Computed values

r2SCAN meta-GGA gives tetragonal W3As4 in I4/mmm, #139 a calculated density of 12.49 g/cm³, a mean nearest-neighbour (NN) spacing of 2.617 Å, a cell parameter a of 3.284 Å, a c-axis lattice parameter of 20.99 Å and a mean first-shell distance ⟨R⟩ for the As site of 2.916 Å. r2SCAN meta-GGA gives Rb2O in I41/amd a calculated density of 3.671 g/cm³, a mean nearest-neighbour (NN) spacing of 2.748 Å, a cell parameter a of 9.279 Å, a c-axis lattice parameter of 3.928 Å and a ⟨dNN⟩ (Rb site, 2-fold coordination) of 2.748 Å. Measurements on Rb2O (cubic, Fm-3m) find a density of 4 g/cm³ (298 K). r²SCAN+D3(BJ) predicts that W2HfS2Se4 in P3m1 has a calculated density of 7.967 g/cm³, a mean nearest-neighbour (NN) spacing of 2.534 Å, a cell parameter a of 3.364 Å, a c-axis lattice parameter of 19.70 Å and a ⟨dNN⟩ (Hf site, 6-fold coordination) of 2.606 Å. r2SCAN meta-GGA predicts that Si7C in Pmm2 has a calculated density of 2.508 g/cm³, a mean nearest-neighbour (NN) spacing of 2.137 Å, a cell parameter a of 3.633 Å, a unit cell dimension b of 7.352 Å, a c-axis lattice parameter of 5.171 Å and a mean first-shell distance ⟨R⟩ for the Si site of 2.265 Å. r2SCAN meta-GGA predicts that tetragonal ZrNb9 in P4/mmm, #123 has a calculated density of 8.338 g/cm³, a mean nearest-neighbour (NN) spacing of 2.858 Å, a cell parameter a of 3.320 Å, a c-axis lattice parameter of 16.75 Å and a ⟨dNN⟩ (Zr site, 8-fold coordination) of 3.015 Å. r²SCAN+D3(BJ) gives LiNCO in R-3 a calculated density of 1.608 g/cm³, a mean nearest-neighbour (NN) spacing of 1.419 Å, a cell parameter a of 14.11 Å, a c-axis lattice parameter of 5.280 Å and a ⟨dNN⟩ (Li site, 2-fold coordination) of 2.099 Å. DFT (PBEsol) gives tetragonal Hg4ZnSeTe4 in I-4m2, #119 a calculated density of 7.545 g/cm³, a mean nearest-neighbour (NN) spacing of 2.725 Å, a cell parameter a of 4.496 Å, a c-axis lattice parameter of 31.73 Å and a ⟨dNN⟩ (Hg site, 4-fold coordination) of 2.776 Å. DFT (PBEsol) predicts that monoclinic Co2NiAg in P21/m, #11 has a calculated density of 9.786 g/cm³, a mean nearest-neighbour (NN) spacing of 2.453 Å, a cell parameter a of 4.525 Å, a unit cell dimension b of 2.587 Å, a c-axis lattice parameter of 8.397 Å and a lattice angle β of the conventional cell of 100.9 °. DFT (PBEsol) predicts that trigonal SnSb2O6 in P-31m, #162 has a calculated density of 5.930 g/cm³, a mean nearest-neighbour (NN) spacing of 2.066 Å, a cell parameter a of 5.329 Å, a c-axis lattice parameter of 5.217 Å and a ⟨dNN⟩ (Sn site, 6-fold coordination) of 2.493 Å. r2SCAN meta-GGA predicts that CsZnH3 in Pm-3m has a calculated density of 4.876 g/cm³, a mean nearest-neighbour (NN) spacing of 2.216 Å, a cell parameter a of 4.093 Å and a ⟨dNN⟩ (Zn site, 6-fold coordination) of 2.046 Å. HSE06 hybrid DFT predicts that orthorhombic MgCd3Te4 in Pmm2, #25 has a calculated density of 5.186 g/cm³ and a mean nearest-neighbour (NN) spacing of 2.818 Å. r2SCAN meta-GGA predicts that orthorhombic RbLiAuBr4 in Pmmm, #47 has a calculated density of 4.555 g/cm³, a mean nearest-neighbour (NN) spacing of 2.783 Å, a cell parameter a of 3.962 Å, a unit cell dimension b of 7.203 Å, a c-axis lattice parameter of 7.779 Å and a ⟨dNN⟩ (Li site, 8-fold coordination) of 3.136 Å. rev-vdW-DF2 gives W2VSe6 in C2/m a calculated density of 7.827 g/cm³, a mean nearest-neighbour (NN) spacing of 2.511 Å, a cell parameter a of 16.31 Å, a unit cell dimension b of 3.306 Å, a c-axis lattice parameter of 7.552 Å and a lattice angle β of the conventional cell of 111.6 °. r2SCAN meta-GGA gives rhombohedral WCo3 in R-3m, #166 a calculated density of 13.18 g/cm³, a mean nearest-neighbour (NN) spacing of 2.480 Å, a cell parameter a of 5.052 Å, a c-axis lattice parameter of 18.50 Å and a ⟨dNN⟩ (W site, 12-fold coordination) of 2.532 Å. r2SCAN meta-GGA predicts that orthorhombic CaLaY2Te4 in Cmmm, #65 has a calculated density of 5.796 g/cm³ and a mean nearest-neighbour (NN) spacing of 3.113 Å. r2SCAN meta-GGA gives monoclinic TiCrNb16 in C2/m, #12 a calculated density of 8.325 g/cm³, a mean nearest-neighbour (NN) spacing of 2.785 Å, a cell parameter a of 10.36 Å, a unit cell dimension b of 9.819 Å, a c-axis lattice parameter of 6.573 Å and a lattice angle β of the conventional cell of 108.8 °.